crystal & system & method & remark & result \\
\hline
originally adsorbate-free β-Si3N4(10-10) with 6.0 × 10¹⁴ N atoms/cm² each replaced by 3 F & reaction N(surface) + 3/2 F2(g) → 3 F(surface) + 1/2 N2(g), 1.32 nm² surface cell & rev-vdW-DF2//r²SCAN+rVV10 & not checked against measurements; a rebuilt layer, which a real surface needn't reach & coverage-averaged reaction energy, 0 → this coverage -12.01 eV \\
gaseous MoHF3 & name: trifluorohydridomolybdenum & ωB97X-D3(BJ) & - & net atomic charge of molybdenum in the Hirshfeld scheme 0.85 e; net atomic charge of hydrogen in the Hirshfeld scheme -0.09 e; Hirshfeld charge on each F atom -0.25 e; Mo Hirshfeld spin population 1.71; H Hirshfeld spin population 0.02; Hirshfeld spin density on each fluorine atom 0.09 \\
one C atom in Mo(111) (substitutional site, top surface layer) & relaxed C position: off-site & rev-vdW-DF2 & this method missed its lab check on pure metals & substitution energy of C for Mo (C referenced to gas-phase CH4 minus 2 H2, Mo to solid Mo) 1.54 eV; impurity segregation energy, E(this site) − E(same site type 5.2 Å deep) -2.24 eV \\
aluminum nitride (AlN) & H–N complex (H_i–N_i), charge -2, Cs symmetry, local vibrational mode: the 2nd highest of 4 & r2SCAN & - & KE(defect H)/KE(mode) 0.94; polar angle θ of the displacement relative to c (defect H) 76 ° \\
amorphous SiO2 with 4.1 OH per nm² & reaction OH* + EtOH → OEt* + H2O (EtOH = ethanol), 1.45 nm² cell & ωB97M-V//r²SCAN+rVV10 & not checked against measurements; one patch of a glass that a learned potential made; the slab has a lower form & ΔEr for non-interacting reactants going to non-interacting products -0.19 eV \\
aqueous cleavage of the Si-Si bond of Si(BH3⁻)(SiH3)(OH)-SiH3 (a cluster model of silicon with boron) by HF & 3 more waters included explicitly, 1 mol dm⁻³ etchant, proceeds directly with no adduct & DLPNO-CCSD(T)/CBS//B3LYP-D4 plus ωB97M-V/SMD solvation & this method missed its lab check; in ωB97M-V/SMD it lies below a neighboring minimum, so is no barrier from that side & Gibbs free energy of TS2 (2 H transfers) relative to the separated reactants at 25 °C 70.8 kJ mol⁻¹ \\
zinc(II) oxide (ZnO) & Au-for-Zn substitution (AuZn), q = -1, Au displaced from the lattice site after relaxation & r2SCAN & - & distance of the gold atom from its nominal lattice position 0.73 Å \\
neutral complex [Ru(C6H6NO6)(H2O)2] in water & octahedral, doublet, ligand bound by 1 amine N and 3 carboxyl O; ligand, in any protonation state: nitrilotriacetate & B3LYP-D4/C-PCM with no outer waters & - & minimum Ru–O_carboxyl bond distance 1.973 Å; longest Ru–O(carboxyl) bond length 2.031 Å; distance from the Ru center to the coordinated amine nitrogen 2.048 Å; shortest Ru–OH2 bond length 2.117 Å; longest Ru–OH2 bond length 2.161 Å \\
thermal ALD of Rh on Rh(111) from Rh(EtCp)(cod), then NH3 & doses: 10 Pa for 2 s then 100 Pa for 10 s, with 5 s purges, cod: 1,5-cyclooctadiene & a mean-field microkinetic model on optB88-vdW//rev-vdW-DF2 (worse than guessing on published processes) & this model missed its lab check; the model has no sink for the precursor's carbon, so any that stays limits growth; no growth of Rh, with solid C favoured; that may be false, as this functional puts deposition too far uphill & net growth per cycle (GPC) of Rh at 100 °C 0.00 atoms/nm²; net growth per cycle (GPC) of Rh at 200 °C 0.00 atoms/nm²; net growth per cycle (GPC) of Rh at 300 °C 0.00 atoms/nm² \\
gas-phase reaction Al(C2H5)Cl2 → AlHCl2 + C2H4 & - & transition-state theory on CCSD(T)//PBE0-D3(BJ) with Lindemann falloff & the same calculation in ωB97M-V missed its lab check on main-group rates & log10 of the rate coefficient in s⁻¹ at 300 °C with N2 as bath gas at 100 Pa -2.2 \\
amorphous In-Zn oxide (In:Zn = 1:1) & O atom (neighbours Zn at 1.90 Å (which has 4 O), In at 2.23 Å (6 O), In at 2.31 Å (5 O), In at 2.32 Å (6 O)), defect-free, quenched sample 4, 1 eV broadening, energy scale calibrated to ZnO's measured peak & r²SCAN with half a core hole & not checked against measurements; a learned potential made the glass & maximum cross-section σ_max of the 1st of 3 O K-edge absorption peaks 1.03 Mb; O K-edge absorption cross section at the 2nd of 3 peaks 0.79 Mb; σ_abs at the 3rd of 3 O K-edge peaks 0.80 Mb \\
single gas-phase pair of neutral Mo and Pd atoms & positive sign corresponds to δ+ on Pd, lowest electronic state obtained & scalar-relativistic r²SCAN & - & dipole moment at a separation of 0.3 Å -0.23 D; dipole moment at a separation of 0.35 Å -3.80 D; dipole moment at a separation of 0.4 Å -0.85 D; dipole moment at a separation of 0.45 Å -1.85 D; dipole moment at a separation of 0.5 Å -1.82 D; dipole moment at a separation of 0.6 Å -3.05 D \\
amorphous In2O3 & O atom (bonded to 4 In; 3.01 Å from the defect) at interstitial H (charge -1; as a hydroxyl; nearest metals In at 2.9 Å, In at 2.9 Å, In at 2.9 Å, In at 3.0 Å and In at 3.0 Å) & r2SCAN & such values missed their lab check; a learned potential made the glass; it may ionize in a larger cell; metals trap two of the electrons, and in HSE06 such forms are almost never as stable as charge +1; includes a lasting rearrangement of the glass & C_Q (e²qQ/h) of ¹⁷O 2.89 MHz; asymmetry ηQ of the quadrupole coupling tensor 0.36 \\
gaseous POCl3 & - & PBE0-D3(BJ) & - & r(P-O) between the central atom and the ligand 1.451 Å; r(P-Cl) between the central atom and the ligand 1.998 Å; IAO net atomic charge on the central phosphorus atom 1.56 e; central-atom P charge from Bader charge analysis 3.17 e \\
SiO2 on Si(001) & O atom (bonded to 3 Si at 1.76 to 1.85 Å; 1.8 Å from the defect's centre; 4.3 Å into the amorphous SiO2 from the interface) at a Si dangling bond (backed by three O) (charge +1; 3.4 Å into the amorphous SiO2 from the interface) in a stack & HSE06 ΔSCF & atoms' shifts narrowly missed their lab check; one small model of the interface & O 1s chemical shift relative to the same atom in the absence of the defect 2.76 eV \\
low-density amorphous structure of InGaZnO4 at 4.75 grams per cubic centimetre & Ga atom (with a share of the trapped electrons; neighbours O at 1.77, 1.89, 1.90 and 1.92 Å; nearest metal Ga at 2.70 Å; 2.16 Å from the defect) at an O vacancy (charge 0; the missing O was bonded to 1 In, 2 Ga and 1 Zn; nearest metals Ga at 1.6 Å, In at 2.1 Å, Ga at 2.2 Å, Zn at 2.5 Å and Ga at 2.9 Å) & r2SCAN & a learned potential made the glass & excess s-electron population in the atomic sphere over that of the same atom in the absence of the defect 0.05 \\